Within HSE06, an Al atom occupying a Sn lattice site in SnNb4C2P [P-6m2] (sublattice concentration 1/4) (remark: doubtful: it includes the strain energy of another functional's geometry) is found to have a substitution energy E_sub of -0.36 eV.
Within HSE06, IrKS2 (11-20) [P-3m1] (11.0 Å thick film) is found to have a specific surface energy of 0.91 J/m2.
Within r2SCAN+D3(BJ), a sheet of CuCN2 [Cmcm] (1 layer) is found to have a cleavage energy E_cl of 0.58 J/m2.
A neutral In monovacancy in double perovskite InSr2SbO6 (40-site supercell, all Δμ = 0 relative to the elemental phases) was studied in HSE06 (remark: doubtful: it includes the strain energy of another functional's geometry), where its energy of formation equals 9.82 eV.
Mo substituting for As in BaPtAs2O8 [P-3] (1 in 6) was studied in HSE06 (remark: doubtful: it includes the strain energy of another functional's geometry), where its substitution energy E_sub equals -1.26 eV.
The (110) surface of Pd8Cu [I4/mmm] (5.8 Å film) was studied in HISS, where its calculated band gap E_g equals 0.00 eV.
The (110) surface of Al2NP [Pmc21] (9.0 Å film) was studied in HSE06, where its E_vac − E_CBM equals 3.15 eV.
CuTi2H2 (100) [I4/mmm] (4.7 Å thick film) was studied in optB88-vdW (remark: doubtful: it includes the strain energy of another functional's geometry), where its specific surface energy equals 1.99 J/m2.